Calculations on one C atom on free-standing monolayer h-BN with a divacancy (at the penetration transition state) with rev-vdW-DF2 on r²SCAN+rVV10 geometries (remark: the top is a crossing of two spin states, not a saddle) yield a net spin moment of 2 μB.
With B3LYP-D4/C-PCM, we obtain for the fourth transition state in the aqueous cleavage of the Si-N bond of Si(NH2)F2-NH2 (a cluster model of silicon nitride) by water (helped by H3PO4) (3 further explicit waters, etchant at 1 mol/L, associative path; at this point: H transfer) a Si-N bond distance (bond to the leaving group) of 1.926 Å and a modulus of the imaginary frequency ωi of 528 cm-1.
Calculations on a W atom occupying a C lattice site (WC) in 3C-SiC (RTA at 300 K, 1×10²⁰ cm⁻³ defects in the +2 charge state, W displaced from the lattice site on relaxation, without phonon–carrier scattering) with HSE06 (partly with r²SCAN force constants) + T-matrix and Boltzmann transport (remark: the same calculation in r2SCAN missed its lab check on dopants that give free carriers; the defect's scattering is probably a little low; may not be converged in the phonon mesh; from a small supercell, whose images affect the defect strongly) yield a phonon frequency at 50% thermal conductivity accumulation of 2.1 THz and a phonon mean-free-path threshold below which 50% of heat conduction occurs of 670 nm.
Calculations on cyclo[C(CH₂CH₃)(SiCl)CHCHCHCH](ads) → cyclo[C(CH₂CH₃)(Si)CHCHCHCH](ads) + Cl(ads) over Si-terminated NiSi₂ (111) with optB88-vdW//rev-vdW-DF2 (remark: the same calculation in rev-vdW-DF2 missed its lab check) yield an activation barrier relative to the adsorbed reactant of 0.93 eV.
Calculations on the reaction Co(CH3CH(CH2)CH3)Cl* → CoCl* + CH3CH(CH2)CH3* on Al/Co-terminated CoAl(110) with RPBE//rev-vdW-DF2 (remark: this method puts whole depositions too far uphill; the program warned about an electronic state) yield an energy change of the surface reaction, each species adsorbed on its own of -0.74 eV.
With transition-state theory on HSE06-D3(BJ)//r²SCAN+rVV10, we obtain for the reaction O-H* + HfCp(NMe2)3 → O-Hf(C5H5)(NMe2)2* + HNMe2 (HfCp(NMe2)3 = (cyclopentadienyl)tris(dimethylamido)hafnium) at a full inhibitor layer of bis(dimethylamino)dimethylsilane (bound by SiMe2(NMe2)2 + H* → SiC4H12N* + C2H7N; 2.1 per nm²) on amorphous SiO₂ with 4.1 OH/nm² (1.45 nm² slab cell, gas phase at 10 Pa) (remark: not checked against measurements; an unconfirmed saddle; one patch of a glass that a learned potential made; the slab has a lower form; with estimated vibrations) an Arrhenius activation energy referenced to the adsorbed state at 250 °C of 0.77 eV, a log k (base 10, k in s⁻¹) for the surface reaction from the adsorbed state at 250 °C of 2.4 and a log10 of the reaction probability per surface collision at 250 °C of -9.5.
With DFT (r2SCAN), we obtain for interstitial O₂ in a-InGaZnO₄ (charge -1, as a superoxide ion, with O bonded to no metal, and O bonded to In at 2.30 Å, In at 2.38 Å) (remark: a learned potential made the glass) a bond length d(O-O) of 1.322 Å, a harmonic wavenumber of the highest localised defect vibration (host immobilised) of 1161 cm-1 and a mean q_Bader of that O of -0.42 e.
Calculations on the elementary step HCOOH* → HCO* + OH* on Rh(111) at an Cl precoverage of 6.0 nm⁻² (1.01 nm² of surface per periodic cell) with rev-vdW-DF2 (remark: not checked against measurements) yield an energy change of the surface reaction, each species adsorbed on its own of 0.55 eV.